{"compound": "KNaMgZnP2", "space_group": "Pmm2, no. 25", "method": "r2SCAN+D3(BJ)", "static k value": 13}